DFT results

Within r²SCAN+U, trigonal CsFeMo2O8 (space group P-3, #147) is found to have a C11 of 44.2 GPa, a C12 of -11.1 GPa, a C13 of 11.4 GPa, a C33 of 22.7 GPa, a C44 of 18.1 GPa and a C14 of -0.6 GPa.
Within r²SCAN, cubic Nb4Ni2N (space group Fd-3m, #227) is found to have a C11 of 380 GPa, a C12 of 159 GPa and a C44 of 113 GPa.
Within r²SCAN+U, monoclinic Ca2MnVO6 (space group P21/m, #11) is found to have a C46 of 7.1 GPa.
monoclinic Sr2In2Sn3 (space group C2/m, #12) was studied in r²SCAN, where its C46 equals -4.1 GPa.
Within r²SCAN, monoclinic SrCuSi2 (space group P21/m, #11) is found to have a C11 of 106 GPa, a C12 of 44.8 GPa, a C13 of 41.9 GPa, a C22 of 157 GPa, a C23 of 61.5 GPa and a C33 of 135 GPa.
Within r²SCAN+U, ilmenite-type ZnMnO3 is found to have a C15 of -9.4 GPa.
La2Mn2O7 (space group Fd-3m) was studied in r²SCAN+U, where its C11 equals 278 GPa, its C12 equals 126 GPa and its C44 equals 105 GPa.
Cr2NbV3(PO4)6 (space group P1) was studied in r²SCAN+U, where its C11 equals 198 GPa, its C12 equals 112 GPa, its C13 equals 96.1 GPa, its C22 equals 209 GPa, its C23 equals 104 GPa and its C33 equals 203 GPa.
triclinic Ni2Mn3Sb(PO4)6 (space group P1, #1) was studied in r²SCAN+U, where its C24 equals 27.0 GPa, its C25 equals -10.5 GPa, its C26 equals -21.7 GPa, its C34 equals 6.1 GPa, its C35 equals 25.3 GPa and its C36 equals -4.6 GPa.
CrW2O6 (space group P3) was studied in r²SCAN+U, where its C15 equals 1.7 GPa.
Within r²SCAN, hexagonal Mg3CoRh2Sn3 (space group P-62m, #189) is found to have a C11 of 181 GPa, a C12 of 95.2 GPa, a C13 of 70.6 GPa, a C33 of 124 GPa and a C44 of 54.0 GPa.
Within r²SCAN, monoclinic Au5Ga (space group P21/m, #11) (remark: elastically unstable) is found to have a C46 of -13.9 GPa.
triclinic V4O3F9 (space group P1, #1) was studied in r²SCAN+U, where its C24 equals 16.7 GPa, its C25 equals -6.2 GPa, its C26 equals 0.5 GPa, its C34 equals -2.2 GPa, its C35 equals -8.0 GPa and its C36 equals 0.4 GPa.
Within r²SCAN, cubic ScAgAuGa (space group F-43m, #216) is found to have a C11 of 116 GPa, a C12 of 111 GPa and a C44 of 48.1 GPa.
cubic YScF6 (space group Fm-3m, #225) was studied in r²SCAN, where its C11 equals 230 GPa, its C12 equals 15.4 GPa and its C44 equals 13.3 GPa.
Within r²SCAN, hexagonal CaPd3Zn2 (space group P6/mmm, #191) is found to have a C11 of 164 GPa, a C12 of 66.9 GPa, a C13 of 82.1 GPa, a C33 of 213 GPa and a C44 of 50.0 GPa.
Within r²SCAN, TbNiGe3 (space group Cmmm) is found to have a C44 of 59.2 GPa, a C55 of 61.7 GPa and a C66 of 77.2 GPa.
Within r²SCAN, orthorhombic Ru4Al3P (space group Pmmm, #47) is found to have a C44 of 138 GPa, a C55 of 124 GPa and a C66 of 106 GPa.
Within r²SCAN, hexagonal YZrNi8B2 (space group P6/mmm, #191) is found to have a C11 of 304 GPa, a C12 of 121 GPa, a C13 of 130 GPa, a C33 of 338 GPa and a C44 of 78.5 GPa.
Within r²SCAN+U, tetragonal AgCoAsO4 (space group I-4, #82) is found to have a C11 of 97.3 GPa, a C12 of 65.4 GPa, a C13 of 62.8 GPa, a C33 of 61.3 GPa, a C44 of 14.0 GPa and a C66 of 17.4 GPa.
Within r²SCAN+U, monoclinic Mn2HfF8 (space group C2/m, #12) is found to have a C44 of 21.6 GPa, a C55 of 15.5 GPa, a C66 of 13.8 GPa, a C15 of -34.4 GPa, a C25 of -15.0 GPa and a C35 of -18.4 GPa.
monoclinic La4IrTe2Se (space group P2/m, #10) was studied in r²SCAN+rVV10, where its C11 equals 89.4 GPa, its C12 equals 44.4 GPa, its C13 equals 43.6 GPa, its C22 equals 107 GPa, its C23 equals 50.0 GPa and its C33 equals 95.4 GPa.
Rh2Al (space group Cmcm) was studied in r²SCAN, where its C44 equals 34.3 GPa, its C55 equals 114 GPa and its C66 equals 118 GPa.
monoclinic C2H6O6P2Pu (space group P21/c, #14) was studied in r²SCAN+rVV10, where its C46 equals -4.4 GPa.
Within r²SCAN, rhombohedral Mg2Au4GaSn (space group R-3m, #166) (remark: elastically unstable) is found to have a C11 of 125 GPa, a C12 of 82.1 GPa, a C13 of 76.6 GPa, a C33 of 98.6 GPa, a C44 of 4.2 GPa and a C14 of -13.3 GPa.
Within r²SCAN, triclinic RhSi3P3 (space group P1, #1) is found to have a C11 of 222 GPa, a C12 of 89.0 GPa, a C13 of 84.0 GPa, a C22 of 225 GPa, a C23 of 78.5 GPa and a C33 of 236 GPa.
monoclinic CaLaPdGe2 (space group C2/m, #12) was studied in r²SCAN, where its C44 equals 45.6 GPa, its C55 equals 43.3 GPa, its C66 equals 34.9 GPa, its C15 equals 9.9 GPa, its C25 equals -1.0 GPa and its C35 equals 11.1 GPa.
Within r²SCAN, tetragonal Hf4TaN4 (space group I4/m, #87) is found to have a C16 of 4.6 GPa.
monoclinic Sr2As2O7 (space group C2/m, #12) was studied in r²SCAN, where its C44 equals 40.0 GPa, its C55 equals 46.7 GPa, its C66 equals 27.3 GPa, its C15 equals -16.9 GPa, its C25 equals 25.6 GPa and its C35 equals 8.4 GPa.
Within r²SCAN+U, bartelkeite (PbFeGe3O7(OH)2·H2O) is found to have a C11 of 185 GPa, a C12 of 64.0 GPa, a C13 of 65.1 GPa, a C22 of 193 GPa, a C23 of 77.6 GPa and a C33 of 141 GPa.
Within r²SCAN+rVV10, triclinic C14H4S12 (space group P-1, #2) is found to have a C44 of 10.9 GPa, a C55 of 9.5 GPa, a C66 of 10.5 GPa, a C14 of 2.5 GPa, a C15 of -10.4 GPa and a C16 of -1.1 GPa.
orthorhombic NbRuSi (space group Ima2, #46) was studied in r²SCAN, where its C11 equals 277 GPa, its C12 equals 203 GPa, its C13 equals 210 GPa, its C22 equals 376 GPa, its C23 equals 167 GPa and its C33 equals 396 GPa.